Simulation summary

PBE0 run on monoclinic HfO2 (space group P21/c), N on O's site next to interstitial F (remark: N_O–F_i(+4) can rearrange into a lower defect; the host may rearrange around N_O–F_i(+4); N_O–F_i can rearrange into a lower defect; the host may rearrange around F_i(0); F_i can rearrange into a lower defect) finished: binding energy ((N_O-Fᵢ)[+4] from N_O[+4] + Fᵢ[0], energy released on pairing) = 2.06 eV